First-principles data

| Crystal | Symmetry | Case | Functional | Remark | Result |
|---|---|---|---|---|---|
| monoclinic gallium oxide | - | K incorporated on the Ga sublattice, q = -2 defect on the Ga(oct) site, excl. free-carrier scattering, directional avg. | r2SCAN + T-matrix and Boltzmann transport | this method missed its lab check on dopants that give free carriers; the defect's scattering is probably a little low | threshold defect concentration (lowering the lattice thermal conductivity at 300 K by 10%) 3.1e+19 cm⁻³; threshold defect concentration (lowering the lattice thermal conductivity at 300 K by 50%) 5.1e+20 cm⁻³ |
| romarchite (tin monoxide) | - | Na incorporated on the Sn sublattice, charge -1, atom: O with 3 Sn at 2.13 to 2.16 Å and 1 Na at 2.30 Å, 2.3 Å from the defect | PBEsol ΔSCF on r2SCAN geometries | such values missed their lab check | core-level O 1s binding-energy shift (relative to the perfect crystal) -0.48 eV |
| surface step CH$_{3}$NC(CH$_{3}$)O* + O* → CH$_{3}$C(O)NCH$_{2}$* + OH* on the (111) face of copper | - | - | harmonic transition-state theory on optB88-vdW//rev-vdW-DF2 | the same calculation in rev-vdW-DF2 missed its lab check on barriers | log10 of the forward rate constant in s⁻¹ (200 °C, per site at unit coverages) 2.5; log10 of the forward rate constant in s⁻¹ (300 °C, per site at unit coverages) 4.2; log10 of the forward rate constant in s⁻¹ (400 °C, per site at unit coverages) 5.4; log10 of the backward rate constant in s⁻¹ (300 °C, per site at unit coverages) 6.5 |
| OH-terminated m-HfO$_{2}$($\bar{1}$11) (terminal OH: 2.3 nm⁻², bridging OH: 2.3 nm⁻²) | - | O atom (in C8H19HfO3; bonded to C and Hf, and to Hf of the surface) of the adsorbed product of the step O-Hf(OtBu)3* + H2O → O-Hf(OH)(OtBu)2* + tBuOH (earlier: Hf(OtBu)4 binds at O-H and loses OtBu as tBuOH), coverage 0.76 × 10¹⁴ cm⁻² | r2SCAN ΔSCF on r2SCAN+rVV10 geometries | its lab check passed, but had no case like this; the product may have lower forms | core-level O 1s binding energy (from the vacuum level of the adsorbate-free surface, calibrated to one measured line) 536.71 eV; core-level O 1s binding-energy shift (relative to the substrate's own line) 1.51 eV; initial-state part of the O 1s shift (relative to the substrate's own line) 0.97 eV; final-state (screening) part of the O 1s shift (relative to the substrate's own line) 0.54 eV |
| hydroxylated m-ZrO$_{2}$($\bar{1}$11) slab with 4.5 bridge-bonded OH per nm² of surface | - | Co atom (in C12H10Co2O6; bonded to 6 C and Co) of reacted dicobalt hexacarbonyl tert-butylacetylene (rearranged), coverage 0.75 × 10¹⁴ cm⁻² | r2SCAN ΔSCF on r2SCAN+rVV10 geometries | its lab check passed, but had no case like this; its calibration, in a metal, may not carry over; other products may be lower; less sure for a transition metal in a compound | core-level Co 2p3/2 binding energy (from the vacuum level of the adsorbate-free surface, calibrated to one measured line) 786.00 eV |
| reaction of adsorbed MoCl$_{4}$ with adsorbed hydrogen to form adsorbed MoCl$_{3}$ and adsorbed HCl on Mo/Si-terminated tetragonal MoSi$_{2}$(110) | - | - | r2SCAN+rVV10//rev-vdW-DF2 | the same calculation in rev-vdW-DF2 missed its lab check; the path's real top is probably higher; only an estimate, as no saddle converged | activation barrier from the separately adsorbed reactants 1.81 eV |
| hexagonal germanium dioxide | - | Al incorporated on the Ge sublattice paired with P incorporated on the Ge sublattice, charge +1, spin 1/2, about C1 symmetry, nucleus: Al with 4 O at 1.69 to 1.85 Å, part of the defect, 1.85 Å from the atom with the most spin | DFT-HSE06 | HSE06, which gave the structure, may spread the hole too far; the sign means little, as η is near 1 | quadrupole coupling eQVzz/h of ²⁷Al -13.3 MHz; field-gradient asymmetry η 0.92 |
| wurtzite ZnO | P63mc | Tc on Zn's site, charge +2, spin 1/2, about Cs symmetry, nucleus: O with 3 Zn at 1.95 to 1.97 Å and 1 Tc at 2.15 Å, 2.15 Å from the atom with the most spin | DFT-HSE06 | the ground state is unsure; rough, as it's sensitive to the k-mesh | isotropic ¹⁷O hyperfine coupling a 2.04 MHz; axial ¹⁷O hyperfine coupling b (A∥ = a + 2b) -1.93 MHz |
| the aqueous cleavage of the Ga-N bond of Ga(OH)F(H2O)-NHGa(OH)2(H2O) (a cluster model of GaN) by OH⁻ | - | 3 further explicit waters, etchant at 1 mol/L, hydrolysis | r2SCAN-D4/SMD//B3LYP-D4 | this method missed its lab check; includes the metal's uptake of water; the metal may hold too few waters; forms with a further bridge, which can be much lower, were left out | Gibbs energy of the reactant complex relative to the separated reactants (25 °C) -52.6 kJ/mol; Gibbs energy of the transition state relative to the separated reactants (Ga-N breaks, 25 °C) -0.6 kJ/mol; Gibbs energy of the product complex relative to the separated reactants (25 °C) -64.8 kJ/mol |
| a-GaZnO (Ga:Zn = 5:1) | - | O atom (of those within 4 Å) whose 1s level changes most at an O vacancy (charge 0) | HSE06 on r2SCAN geometries | such values missed their lab check; a learned potential made the glass; some sites include a lasting rearrangement of the glass | size of the quadrupole coupling C_Q of ¹⁷O (mean over 32 sites) 4.68 MHz; size of the quadrupole coupling C_Q of ¹⁷O (lowest of 32 sites) 1.51 MHz; size of the quadrupole coupling C_Q of ¹⁷O (highest of 32 sites) 6.13 MHz; scatter (1σ) of the size of the quadrupole coupling C_Q of ¹⁷O (over 32 sites) 1.34 MHz; size of the quadrupole coupling C_Q of ¹⁷O (mean over the 3 sites where it's bonded to 2 Ga) 5.40 MHz; size of the quadrupole coupling C_Q of ¹⁷O (mean over the 14 sites where it's bonded to 2 Ga and 1 Zn) 5.16 MHz |
| In-Ga-Zn oxide (amorphous, 5:1:6 metal atomic ratio) | - | O atom (bonded to 2 In and 1 Zn; to 3 In and 1 Zn without the defect; 2.89 Å from the defect) at an O vacancy holding one H (charge -1; as H on metal; the missing O was bonded to 1 In and 2 Zn; nearest metals Zn at 1.9 Å, Zn at 2.0 Å, In at 2.4 Å, In at 2.7 Å and Zn at 2.8 Å) | HSE06 on r2SCAN geometries | such values missed their lab check; a learned potential made the glass; metals trap two of the electrons, and in HSE06 such forms are almost never as stable as charge +1 | quadrupole coupling C_Q of ¹⁷O 2.24 MHz |
| Ir(C2H4)2Cp adsorbed on Si-terminated IrSi(011) (axes b < a < c) | - | - | detailed balance with unit sticking on r2SCAN+rVV10//rev-vdW-DF2 | the same calculation in rev-vdW-DF2 missed its lab check on binding energies | log10 of the desorption rate constant in s⁻¹ (200 °C) -3.4; log10 of the desorption rate constant in s⁻¹ (300 °C) 0.6; log10 of the desorption rate constant in s⁻¹ (400 °C) 3.4 |
| adsorbed Ti6 cluster on an α-cristobalite SiO$_{2}$(101) slab with areal densities of 2.4 nm⁻² for OSi(CH3)3 and 2.4 nm⁻² for OH | - | lowest-energy isomer identified, without surface reaction | r2SCAN+rVV10 | this method missed its lab check; may include a change of the surface itself; an atom lies within the surface; includes a change of depth between the clusters; a much lower form may have been missed; rests on an intact structure that is metastable against reacting with the surface; the program warned about an electronic state; the flat form may be barely stable, or a saddle; the heaped form may be barely stable, or a saddle; the flat form isn't level | energy to split into adsorbed clusters of 4 and 2 atoms 1.58 eV |
| Si(111) with one F on each top Si atom | - | etch step (*Si)SiF3 + Cl(g) → *Si• + SiClF3(g) (Cl• breaking the last Si-Si back bond; once the site has reacted with 2 F2), 1.15 nm^2 surface supercell | transition-state theory on HSE06-D3(BJ)//r2SCAN+rVV10 | this method missed its lab check on barriers; an adsorbed atom starts beneath the surface; its electronic state is in doubt; semilocal DFT tends to lower or remove radicals' barriers; without the halogen atom's spin-orbit coupling | log10 of the rate of crossing the barrier in s⁻¹ (from the gas at 1 Torr, per free site, 25 °C) -0.4; log10 of the rate of crossing the barrier in s⁻¹ (from the gas at 1 Torr, per free site, 250 °C) 1.7; log10 of the rate of crossing the barrier in s⁻¹ (from the gas at 1 Torr, per free site, 600 °C) 2.8 |
| Ni substituting for one Ti atom 0.2 Å below the (100) surface of TiN | - | - | BEEF-vdW on rescaled rev-vdW-DF2 geometries | the same calculation in rev-vdW-DF2 missed its lab check on pure metals; run without spin, though it may be magnetic | substitution energy (Ni taken from ferromagnetic solid Ni, Ti returned to solid Ti) 3.97 eV; segregation energy (from the like site 4.2 Å deep, negative if this site is favored) -0.32 eV |
| uncovered (110) face of molybdenum | - | band of the symmetric N-H stretch of NH2 bonded to two Mo (2 modes per cell) at the reacting site after the step N2H4 → NH2* + NH2* (N2H4 dissociates at its N-N bond), supercell cross-section 1.1 nm² | r2SCAN+rVV10 | the product may have lower forms | mean length of the stretching bonds 1.017 Å; Cartesian force constant between the bond's two atoms (along the bond) 39.4 eV/Å² |
| the aqueous oxidation of the Si-C bond of Si(OSiH3)2(OH)-CH3 (a cluster model of a low-k organosilicate) by HO2⁻ | - | 3 further explicit waters, etchant at 1 mol/L, multistep oxidation | ωB97M-V/C-PCM//B3LYP-D4 | this method missed its lab check; probably too high, as this functional overestimates saddles with a long O-O bond | Gibbs energy barrier at 25 °C (largest rise from the reactants or any minimum reached first) 126.1 kJ/mol; log10 of the Eyring rate per bond in s⁻¹ (25 °C, 1 mol/L of etchant) -9.3 |
| a-GaZnO (Ga:Zn = 1:5) | - | O atom (bonded to 4 Zn; to 5 Zn without the defect; 1.98 Å from the defect) at an O vacancy (charge +2; the missing O was bonded to 4 Zn; nearest metals Zn at 2.0 Å, Zn at 2.2 Å, Zn at 2.6 Å, Zn at 2.9 Å and Zn at 3.3 Å) | HSE06 on r2SCAN geometries | such values missed their lab check; a learned potential made the glass | quadrupole coupling C_Q of ¹⁷O 2.05 MHz |
| gas-phase abstraction Rh(EtCp)(cod) + CH3 → Rh(cyclo[CH2CH2CHCHCH2CHCHCH])(EtCp) + CH4 | - | cod: 1,5-cyclooctadiene | r2SCAN-D4//ωB97X-D3(BJ) | the same calculation in ωB97M-V missed its lab check on transition metals' reaction enthalpies | reaction enthalpy at 298 K -68.7 kJ/mol |
| Ge(001)-(2×1) with all other surface sites capped by H | - | reaction Ga(C2H5)3(g) → Ga(C2H5)2* + C2H5* (dissociative adsorption) at the two atoms of one dimer (bare Ge and bare Ge), periodic surface cell, 2.56 nm² | r2SCAN+rVV10 | this method missed its lab check on barriers | activation barrier (from the adsorbed state) 0.46 eV; transition-state energy (relative to the separated reactants) -0.56 eV; reverse barrier 1.94 eV; overall barrier (largest rise from any state to a later one) 0.46 eV |
| GeS$_{2}$ (amorphous) | - | reaction S-S + HCl → S-Cl + H-S of one molecule with one S-S bond, chosen typical bond 2.06 Å, attacked S 1×S + 1×Ge, leaving S 1×S + 1×Ge at 100° to the bond | PBE0-D3(BJ) on r2SCAN+rVV10 geometries | a learned potential made the glass | calculated gap of the cell at Γ (before the molecule comes) 2.79 eV |
| a single O adatom on Ag(110) | - | - | RPBE | not checked against measurements | adsorption energy from the free atom (negative if bound) -3.096 eV |
| InGaZnO$_{4}$ (amorphous, quench rate = 3 K/ps) | - | Ga atom (bonded to 4 O; 3.55 Å from the defect) at an O vacancy holding one H (charge -1; as H on metal; the missing O was bonded to 2 Ga and 2 Zn; nearest metals Ga at 1.6 Å, Zn at 1.7 Å, Zn at 2.0 Å, Ga at 2.5 Å and Zn at 3.4 Å) | HSE06 on r2SCAN geometries | such values missed their lab check; a learned potential made the glass; it may ionize in a larger cell; metals trap two of the electrons, and in HSE06 such forms are almost never as stable as charge +1; the sign means little, as η is near 1 | quadrupole coupling C_Q of ⁷¹Ga 6.7 MHz |
| amorphous In-Ga-Zn oxide (In:Ga:Zn = 3:1:1) | - | O atom (bonded to 2 In and 1 Ga; 3.58 Å from the defect) at an O vacancy with one H 3.6 Å away (charge -1; as H on metal; the missing O was bonded to 3 In; the metals nearest to the vacant site are Ga at 1.7 Å, In at 1.7 Å, In at 2.3 Å, In at 3.1 Å and In at 3.1 Å) | DFT-r2SCAN | not checked against measurements; a learned potential made the glass; it may ionize in a larger cell; metals trap two of the electrons, and in HSE06 such forms are almost never as stable as charge +1; without the cell's charged background, about 0.2 eV higher per unit of positive charge; with the core hole its sign may differ | initial-state O 1s binding-energy shift (relative to its element's mean in the defect-free film) -0.38 eV; initial-state O 1s binding-energy shift (relative to the same atom without the defect) -0.11 eV |
| first reaction intermediate in the hydrolytic scission of the Si–O linkage of Si(OH)$_{2}$F–OSiH$_{3}$ (modelling SiO$_{2}$) by H2O in water | - | 6 further explicit waters, in pure water, associative path; at this point: adduct | B3LYP-D4/C-PCM | - | Si-O distance (bond to the leaving group) 1.652 Å |
| freestanding Hf$_{0.5}$Zr$_{0.5}$O$_{2}$ membrane with (001) faces and 6 cation layers, derived from the polar oIII polymorph (Pca2_1) | - | polar axis c, Hf and Zr in alternate planes, 1×2 cell, with 2 × (OH⁻ added on the positive face and H⁺ added on the negative face), doped with 1 Ce for Hf per 53 Å² cell, dopants in the middle layers | r2SCAN on r2SCAN+rVV10 geometries | not checked against measurements | solution energy (taking up fluorite CeO2 and giving off monoclinic HfO2) 0.513 eV per Ce |
| Ti-terminated C49 TiSi2(010) / 8 Cl atoms per nm² / Si2-terminated C49 TiSi2(010) junction | - | sequence from the lowest layer up, close-packed atomic rows parallel to each other | PBEsol + Landauer transport | the same calculation in r2SCAN missed its lab check on sharp joins of pure metals; an idealized interface | specific resistance 116 fΩ m²; mean electron reflection probability 96.3 %; Landauer conductance per area 0.008317 ×10¹⁵ S/m² |
| the reaction Ni(dmap)2* → Ni(CH3N(CH3)CH2C(CH3)O)(dmap)* + H* on Al-terminated NiAl(100) | - | dmap: 1-dimethylamino-2-propoxide | rev-vdW-DF2 | this method missed its lab check; the barrier may be too low, as DFT didn't follow the whole path | energy of the transition state relative to the gas-phase reactant -4.59 eV |
| reaction Ru(cymene)(chd)* + O* → Ru(cyclo[C(C(CH3)2)CHCHC(CH3)CHCH])(chd)* + OH* on Ru(10-11) | - | chd: 1,3-cyclohexadiene, cymene: p-cymene | harmonic transition-state theory on optB88-vdW//rev-vdW-DF2 | the same calculation in rev-vdW-DF2 missed its lab check on barriers; an adsorbate's ring lies on the surface, and has nearly left its metal | log10 of the backward rate constant in s⁻¹ (300 °C, per site at unit coverages) -24.0 |
| TiTaN2 | I41/amd | Mn migration by the vacancy mechanism, an ordered alloy, on N's site, paired with a vacancy of N | RPBE on r2SCAN geometries | not checked against measurements | solute-vacancy binding energy (positive if they attract) 0.29 eV |
| gas-phase dissociative ionization e⁻ + Al(allyl)3 → Al(allyl)2 + allyl⁺ + 2 e⁻ | - | - | CCSD(T)//ωB97X-D3(BJ) | not checked against measurements | thermochemical threshold energy at 0 K 10.87 eV |
| SiH$_{3}$SiHSiH$_{3}$ on NbSi$_{2}$(10$\bar{1}$2) with Si termination and an Cl precoverage of 9.1 per nm² | - | cell cross-section 1.53 nm^2 | optB88-vdW//rev-vdW-DF2 | the same calculation in rev-vdW-DF2 missed its lab check on clean surfaces; the surface itself rearranges; the layer rearranges into a higher form than its reference, and a lower one may exist; an adsorbed state may be short-lived; the layer has a lower arrangement that the search missed; the search may have missed a lower arrangement of the layer; may include a further rebuilding of the surface | change in adsorption energy from the clean surface (positive if weaker) 1.19 eV |